Computed values

TiAs2O7 (space group C2/c) by r2SCAN → average Bader charge of Ti 2.45 e, average Bader charge of As 2.91 e, average Bader charge of O -1.18 e
Hf2AuGa3 (space group Cm) by r2SCAN → average Bader charge of Hf 1.46 e, average Bader charge of Au -1.50 e, average Bader charge of Ga -0.48 e
ScIr4B4 (space group P42/nmc) by r2SCAN → average Bader charge of Sc 1.74 e, average Bader charge of Ir -0.53 e, average Bader charge of B 0.09 e
U4Os7Ge6 (space group Im-3m) by r2SCAN → average Bader charge of U 1.58 e, average Bader charge of Os -0.71 e, average Bader charge of Ge -0.22 e
CoGe2 (space group Cmce) by r2SCAN → average Bader charge of Co -0.27 e, average Bader charge of Ge 0.14 e
C16H12CdN10O6 (space group P-1) by r2SCAN+rVV10 → average Bader charge of Cd 1.42 e, average Bader charge of C 0.60 e, average Bader charge of O -0.53 e, average Bader charge of N -0.93 e, average Bader charge of H 0.12 e
MgNiB4 (space group Cmmm) by r2SCAN → average Bader charge of Mg 1.72 e, average Bader charge of Ni 0.25 e, average Bader charge of B -0.49 e
Rh4Pt (space group Immm) by r2SCAN → average Bader charge of Rh 0.06 e, average Bader charge of Pt -0.26 e
ZnInON (space group Pca21) by r2SCAN → average Bader charge of Zn 1.22 e, average Bader charge of In 1.61 e, average Bader charge of O -1.29 e, average Bader charge of N -1.55 e
Ra2GaGeN (space group P21/m) by r2SCAN+rVV10 → average Bader charge of Ra 1.34 e, average Bader charge of Ga 0.31 e, average Bader charge of Ge -1.25 e, average Bader charge of N -1.74 e
BiF3 (space group Pnma) by r2SCAN → average Bader charge of Bi 2.31 e, average Bader charge of F -0.77 e
La2Zn3Ga5 (space group Ibam) by r2SCAN → average Bader charge of La 1.46 e, average Bader charge of Zn -0.29 e, average Bader charge of Ga -0.41 e
SrYAgTe3 (space group P21/m) by r2SCAN+rVV10 → average Bader charge of Ag 0.02 e, average Bader charge of Sr 1.50 e, average Bader charge of Y 1.86 e, average Bader charge of Te -1.13 e
Cr3Ir (space group Pm-3n) by r2SCAN → average Bader charge of Cr 0.62 e, average Bader charge of Ir -1.87 e
MgAg2Al (space group P4/mmm) by r2SCAN → average Bader charge of Mg 1.57 e, average Bader charge of Ag -1.35 e, average Bader charge of Al 1.13 e
Ta4Zn5 (space group I4/mmm) by r2SCAN → average Bader charge of Ta 0.44 e, average Bader charge of Zn -0.35 e